Formula  Space group  System  Functional  Remark  Surface energy per unit area [J m⁻²]
Hf2S3  C2/m  (010) slab, slab thickness = 15.9 Å  MACE-MPA-0 (machine-learned potential)  -  0.53
Mn3Cu4Ge2  P-62m  (10-10) slab, slab thickness = 12.0 Å  r2SCAN+rVV10  doubtful: it includes the strain energy of another functional's geometry  1.52
CoCu2Al  R3m  (11-20) slab, slab thickness = 5.2 Å  EAM (force field)  -  1.65
BaPdIn  C2/m  (001) surface, 5.7 Å film  HISS  doubtful: it includes the strain energy of another functional's geometry  0.41